Simulation summary

Ge₂P₂Te₅ (space group P3̄m1, No. 164) (keeping the Ge₂As₂Te₅ lattice) was studied in HISS, where its calculated minimum direct band gap equals 0.561 eV.

Within M06-SX, Pb₃Se₂SnTe₂ (space group Fmm2, No. 42) is found to have a calculated minimum direct band gap of 0.493 eV.

Within r2SCAN0, Cu₂HgSnTe₄ (space group I4̄2m, No. 121) is found to have a calculated minimum direct band gap of 1.274 eV.

ordered Cs₀.₅Rb₀.₅BiS₂ (space group C2, No. 5) (strained +3.6% in shear between [100] and [010]) was studied in RS-DDH, where its calculated minimum direct band gap equals 3.311 eV.

Within r2SCAN+D3(BJ), ordered TiPtS₁.₅Se₂.₅ (space group Pm, No. 6) ([001] axis strained by +2.25%, remaining dimensions unchanged) (remark: doubtful: the gap is so narrow that the bands may be crossed or inverted) is found to have a calculated minimum direct band gap of 0.136 eV.

Within DFT (PBEsol), Ba₂BeN₂ (space group I4/mmm, No. 139) ([100] axis strained by +1.5%, remaining dimensions unchanged) is found to have a calculated minimum direct band gap of 0.782 eV.

Within hybrid DFT (HSE06), CuHg₂InTe₄ (space group Cm, No. 8) is found to have a calculated minimum direct band gap of 0.397 eV.

Al₃Ga₂InN₆ (space group Cm, No. 8) (biaxial ε_∥ = -3%, (001) plane) was studied in HSEsol, where its calculated minimum direct band gap equals 3.844 eV.